Crystal & Space group & Case & experiment & Theory & Remark & Result \\
\hline
Cd1 S4 Y2 & Fd$\bar{3}$m, No. 227 & on the lattice of Sc2CdS4 & - & GGA-PBEsol & - & reciprocal of the direction-averaged inverse hole effective mass 0.444 m0 \\
Cl2 Ti1 & Fmm2, No. 42 & -0.5% biaxial strain in the (010) plane & - & r2SCAN+rVV10 & doubtful & reciprocal of the direction-averaged inverse hole effective mass 0.891 m0 \\
C9Fe3O9Te2 & P-1 & at 0.5 GPa & - & HSE06 hybrid DFT & doubtful & reciprocal of the direction-averaged inverse hole effective mass 3.208 m0 \\
KZnSbBr2Cl4 & C2 & - & - & HSE06 hybrid DFT & doubtful & reciprocal of the direction-averaged inverse hole effective mass 3.371 m0 \\
Mn1 Ni1 O8 Sb2 & Cmmm, No. 65 & - & - & r2SCAN meta-GGA & doubtful & reciprocal of the direction-averaged inverse hole effective mass 1.258 m0 \\
fcc Ar & - & at 4 GPa & - & r2SCAN+D3(BJ) & doubtful & reciprocal of the direction-averaged inverse hole effective mass 1.578 m0 \\
wurtzite CdS & - & - & hole mass 0.8 m_e (density-of-states) & rSCAN & - & reciprocal of the direction-averaged inverse hole effective mass 0.389 m0 \\
Au3 Hf1 Na1 Te4 & P$\bar{4}$3m, No. 215 & - & - & TPSS & - & reciprocal of the direction-averaged inverse hole effective mass 0.331 m0 \\
Al1 Ga1 S2 Se1 & Cmc2$_1$, No. 36 & +1.6% biaxial strain in the (010) plane, other dimensions held & - & PBEsol+D3(BJ) & - & reciprocal of the direction-averaged inverse hole effective mass 0.860 m0 \\
As1 B4 P2 Sb1 & P3m1, No. 156 & - & - & r2SCAN meta-GGA & doubtful: the gap is so narrow that the bands may be inverted & reciprocal of the direction-averaged inverse hole effective mass 0.307 m0 \\
C2 I6 La6 Si1 & C2/m, No. 12 & - & - & vdW-DF-C09 & doubtful & reciprocal of the direction-averaged inverse hole effective mass 1.622 m0 \\
Mg4Zn4S7Se & P3m1 & - & - & r2SCAN meta-GGA & - & reciprocal of the direction-averaged inverse hole effective mass 0.699 m0 \\
alpha-N & Pa$\bar{3}$, No. 205 & +2.25% shear strain between [001] and [110] & - & rev-vdW-DF2 & doubtful & reciprocal of the direction-averaged inverse hole effective mass 7.306 m0 \\
Cd6 S2 Se3 Te1 & Cm, No. 8 & - & - & DFT-LDA & doubtful: the gap is so narrow that the bands may be inverted & reciprocal of the direction-averaged inverse hole effective mass 0.119 m0 \\
Mg3 P2 & C2/m, No. 12 & - & - & GGA-PBEsol & - & reciprocal of the direction-averaged inverse hole effective mass 0.469 m0 \\
C$_{10}$H$_8$BrN$_3$O$_2$ & P2$_1$/m, No. 11 & -2% biaxial strain in the (001) plane & - & rVV10 & - & reciprocal of the direction-averaged inverse hole effective mass 3.606 m0; E$_{strained}$ − E$_{unstrained}$ 1.052 meV/atom; average in-plane normal stress (+ tensile, − compressive) -0.859 GPa \\
Br6 Mg1 Sr2 & C2/m, No. 12 & - & - & DFT-LDA & - & reciprocal of the direction-averaged inverse hole effective mass 1.339 m0 \\
Cs2HgS2 & C2/m & - & - & GGA-PBEsol & - & reciprocal of the direction-averaged inverse hole effective mass 1.011 m0 \\
Pt2 Se6 Zr1 & C2/m, No. 12 & - & - & r2SCAN meta-GGA & - & reciprocal of the direction-averaged inverse hole effective mass 0.540 m0 \\
Ca2 Sr1 Te3 & C2/c, No. 15 & - & - & GGA-PBEsol & - & reciprocal of the direction-averaged inverse hole effective mass 0.309 m0; total energy with respect to the Immm-ordered phase -0.424 meV/atom \\
C3 N6 Y2 & C2/m, No. 12 & +2.4% biaxial strain in the (001) plane & - & GGA-PBEsol & doubtful & reciprocal of the direction-averaged inverse hole effective mass 1.457 m0 \\
ordered MgPbP$_{1.5}$As$_{0.5}$ & C2, No. 5 & - & - & r2SCAN meta-GGA & - & reciprocal of the direction-averaged inverse hole effective mass 0.184 m0; isotropic shear modulus μ (Hill approximation) 23.89 GPa; E$_{Hill}$ 62.21 GPa; isotropic Poisson ratio (VRH) 0.302; longitudinal acoustic velocity (polycrystalline average) 4.176 km/s \\
stibnite Sb$_2$S$_3$ & - & - & - & r2SCAN+rVV10 & - & reciprocal of the direction-averaged inverse hole effective mass 0.701 m0 \\
Ba1 Bi2 Hf1 O6 & R3, No. 146 & - & - & mBJ & doubtful & reciprocal of the direction-averaged inverse hole effective mass 2.132 m0 \\